## RbPSe6 (Pca21, no. 29)
revTPSS results
computed min. direct gap: 2.03 eV

## Li2B4O7 (I41cd, no. 110)
AM05 results
bulk modulus B: 38 GPa